Task: estimate the transition-state theory on r²SCAN+rVV10 result for the reaction OH* + Hthd → thd* + H2O (Hthd = 2,2,6,6-tetramethyl-3,5-heptanedione (enol)) on a-HfO2 (6.7 OH/nm²) (2.39 nm² surface unit cell, gas-phase pressure of 10 Pa) (remark: not checked against measurements; one patch of a glass that a learned potential made; other bonds change too; with estimated vibrations).
Answer: Arrhenius activation energy of desorption of the gaseous product (250 °C) 0.82 eV, log10 of the prefactor of desorption of the gaseous product in s⁻¹ (250 °C) 15.7 and log10 of the rate constant of desorption of the gaseous product in s⁻¹ (250 °C) 7.8

Task: estimate the transition-state theory on rev-vdW-DF2//r²SCAN+rVV10 result for the reaction O-H* + Ru(EtCp)2 → O-Ru(EtCp)* + EtCpH (Ru(EtCp)2 = bis(ethylcyclopentadienyl)ruthenium) at a full inhibitor layer of acetic acid (bound by AcOH + OH* → C2H3O2* + H2O; 3.9 per nm²), less one molecule per cell, on a-Ta2O5 (4.7 OH/nm²) (1.27 nm² surface unit cell, gas-phase pressure of 10 Pa) (remark: not checked against measurements; one patch of a glass that a learned potential made; other bonds change too; the slab has a lower form; with estimated vibrations).
Answer: Arrhenius activation energy of desorption of the gaseous product (250 °C) 1.05 eV and log10 of the rate constant of desorption of the gaseous product in s⁻¹ (250 °C) 9.5

Task: estimate the transition-state theory on HSE06-D3(BJ)//r²SCAN+rVV10 result for the reaction O-H* + Hf(NMe2)4 → O-Hf(NMe2)3* + HNMe2 (Hf(NMe2)4 = tetrakis(dimethylamido)hafnium) at a full inhibitor layer of acetic acid (bound by AcOH + OH* → C2H3O2* + H2O; 4.1 per nm²), less one molecule per cell, on a-MoO3 with 4.1 OH/nm² (Mo native oxide model) (1.46 nm² surface unit cell, gas-phase pressure of 10 Pa) (remark: not checked against measurements; a structure isn't fully relaxed; its electronic state is in doubt; one patch of a glass that a learned potential made; the reference layer relaxed to a lower form; with estimated vibrations).
Answer: Arrhenius activation energy of desorption of the gaseous product (250 °C) 0.65 eV and log10 of the rate constant of desorption of the gaseous product in s⁻¹ (250 °C) 12.5

Q: What does transition-state theory on optB88-vdW//r²SCAN+rVV10 give for the reaction O-H* + InMe3 → O-InMe2* + CH4 (InMe3 = trimethylindium) on a-Al2O3 (7.2 OH/nm²) (1.11 nm² surface unit cell, gas-phase pressure of 10 Pa) (remark: not checked against measurements; one patch of a glass that a learned potential made; the slab has a lower form; with estimated vibrations)?
A: The Arrhenius activation energy of desorption of the gaseous product (250 °C) is 0.25 eV and the log10 of the rate constant of desorption of the gaseous product in s⁻¹ (250 °C) is 12.3.

Q: What does transition-state theory on optB88-vdW//r²SCAN+rVV10 give for the reaction Mo(cht)(CO)3 → Mo(cht)(CO)2* + CO (Mo(cht)(CO)3 = tricarbonyl(cycloheptatriene)molybdenum) on non-crystalline Si3N4 with 4.3 surface NH2 and 4.3 surface NH per square nanometer (1.16 nm² surface unit cell, gas-phase pressure of 10 Pa) (remark: not checked against measurements; its edge-sharing tetrahedra may be unusually reactive; one patch of a glass that a learned potential made; the slab has a lower form)?
A: The Arrhenius activation energy of desorption of the gaseous product (250 °C) is 0.14 eV and the log10 of the rate constant of desorption of the gaseous product in s⁻¹ (250 °C) is 12.3.

Task: estimate the transition-state theory on optB88-vdW//r²SCAN+rVV10 result for the reaction [C4H10O3P]* + Mo(cht)(CO)3 → [C4H10O3P]Mo(cht)(CO)2* + CO (Mo(cht)(CO)3 = tricarbonyl(cycloheptatriene)molybdenum) at a full inhibitor layer of butylphosphonic acid (bound by BuPO3H2 + OH* → PC4H10O3* + H2O; 3.4 per nm²) on amorphous SiO2 with 4.1 OH per nm² (1.45 nm² cell, gas at 10 Pa) (remark: not checked against measurements; one patch of a glass that a learned potential made; the separated products may be too high; the slab has a lower form; with estimated vibrations).
Answer: Arrhenius activation energy of desorption of the gaseous product (250 °C) 0.76 eV and log10 of the rate constant of desorption of the gaseous product in s⁻¹ (250 °C) 7.8

Task: estimate the transition-state theory on optB88-vdW//r²SCAN+rVV10 result for the reaction [C6H13S]* + MoO2Cl2 → Cl* + [C6H13S]MoO2Cl at a full inhibitor layer of hexanethiol (bound by HexSH → C6H13S* + ½ H2; 5.6 per nm²), less one molecule per cell, on bare TiN(100) surface (1.78 nm² surface unit cell, gas-phase pressure of 10 Pa) (remark: not checked against measurements; its electronic state is in doubt; with estimated vibrations).
Answer: Arrhenius activation energy of desorption of the gaseous product (400 °C) 1.24 eV and log10 of the rate constant of desorption of the gaseous product in s⁻¹ (400 °C) 11.6

Task: estimate the transition-state theory on optB88-vdW//r²SCAN+rVV10 result for the reaction C6H4N3* + H2O → benzotriazole + OH* at a full inhibitor layer of benzotriazole (bound by benzotriazole → C6H4N3* + ½ H2; 4.7 per nm²) on clean (111) facet of Cu (1.48 nm² surface unit cell, gas-phase pressure of 10 Pa) (remark: r2SCAN+rVV10 missed its lab check on layers' densities and losses; other bonds change too).
Answer: Arrhenius activation energy of desorption of the gaseous product (250 °C) 1.25 eV and log10 of the rate constant of desorption of the gaseous product in s⁻¹ (250 °C) 6.8

Q: What does transition-state theory on r²SCAN+rVV10 give for the reaction O-H* + Mo(MeCp)(CO)2(NO) → O-Mo(CO)2(NO)* + MeCpH (Mo(MeCp)(CO)2(NO) = dicarbonyl(methylcyclopentadienyl)(nitrosyl)molybdenum) on a-TiO2 (4.1 OH/nm²) (1.46 nm² surface unit cell, gas-phase pressure of 10 Pa) (remark: not checked against measurements; one patch of a glass that a learned potential made)?
A: The Arrhenius activation energy of desorption of the gaseous product (250 °C) is 1.01 eV, the log10 of the prefactor of desorption of the gaseous product in s⁻¹ (250 °C) is 17.3 and the log10 of the rate constant of desorption of the gaseous product in s⁻¹ (250 °C) is 7.6.

Task: estimate the transition-state theory on HSE06-D3(BJ)//r²SCAN+rVV10 result for the reaction O-H* + SiMe3(NMe2) → O-SiMe3* + HNMe2 (SiMe3(NMe2) = (dimethylamino)trimethylsilane) on (OH + H)/Si(100)-(2×1) (1 OH and 1 H per dimer, all OH on the same side of the row) (1.18 nm² surface unit cell, gas-phase pressure of 10 Pa) (remark: not checked against measurements).
Answer: Arrhenius activation energy of desorption of the gaseous product (250 °C) 0.24 eV and log10 of the rate constant of desorption of the gaseous product in s⁻¹ (250 °C) 12.8

Task: estimate the transition-state theory on r²SCAN+rVV10 result for the reaction O-H* + MoOCl4 → O-MoOCl3* + HCl on Cu2O(100) with 5.6 bridging OH per nm² (a model of copper's native oxide) (1.43 nm² cell, gas at 10 Pa) (remark: not checked against measurements; with estimated vibrations).
Answer: Arrhenius activation energy of desorption of the gaseous product (250 °C) 0.27 eV, log10 of the prefactor of desorption of the gaseous product in s⁻¹ (250 °C) 15.3 and log10 of the rate constant of desorption of the gaseous product in s⁻¹ (250 °C) 12.6

Task: estimate the transition-state theory on optB88-vdW//r²SCAN+rVV10 result for the reaction N-H* + MoCl5 → N-MoCl4* + HCl on AlN(0001) with 0.75 ML NH2 + 0.25 ML NH3 on the surface Al atoms (1.00 nm² surface unit cell, gas-phase pressure of 10 Pa) (remark: not checked against measurements; other bonds change too; the polar slab has an unscreened field).
Answer: Arrhenius activation energy of desorption of the gaseous product (250 °C) 0.39 eV and log10 of the rate constant of desorption of the gaseous product in s⁻¹ (250 °C) 10.7

Task: estimate the transition-state theory on optB88-vdW//r²SCAN+rVV10 result for the reaction N-H* + GeCl4 → N-GeCl3* + HCl on amorphous Si2N2O (1.7 NH2/nm², 3.4 OH/nm², 3.4 NH/nm²) (1.18 nm² surface unit cell, gas-phase pressure of 10 Pa) (remark: not checked against measurements; its edge-sharing tetrahedra may be unusually reactive; one patch of a glass that a learned potential made; the slab has a lower form).
Answer: Arrhenius activation energy of desorption of the gaseous product (250 °C) 0.36 eV and log10 of the rate constant of desorption of the gaseous product in s⁻¹ (250 °C) 11.6

Q: What does transition-state theory on ωB97M-V//r²SCAN+rVV10 give for the reaction O-H* + SiMe2(NMe2)2 → O-SiMe2(NMe2)* + HNMe2 (SiMe2(NMe2)2 = bis(dimethylamino)dimethylsilane) on hydroxylated monoclinic ZrO2(-111), with 4.5 bridging OH per nm² (1.33 nm² cell, gas at 10 Pa) (remark: not checked against measurements)?
A: The Arrhenius activation energy of desorption of the gaseous product (250 °C) is 0.38 eV and the log10 of the rate constant of desorption of the gaseous product in s⁻¹ (250 °C) is 12.6.

Q: What does transition-state theory on r²SCAN+rVV10 give for the reaction O-H* + Hf(MeCp)2Me(OMe) → O-Hf(MeCp)2Me* + MeOH (Hf(MeCp)2Me(OMe) = methoxo(methyl)bis(methylcyclopentadienyl)hafnium) on amorphous WO3 surface bearing 4.1 OH groups per square nanometer, a model of the native oxide on W metal (1.46 nm² surface unit cell, gas-phase pressure of 10 Pa) (remark: not checked against measurements; an upper limit; one patch of a glass that a learned potential made)?
A: The Arrhenius activation energy of desorption of the gaseous product (250 °C) is 0.49 eV, the log10 of the prefactor of desorption of the gaseous product in s⁻¹ (250 °C) is 17.3 and the log10 of the rate constant of desorption of the gaseous product in s⁻¹ (250 °C) is 12.6.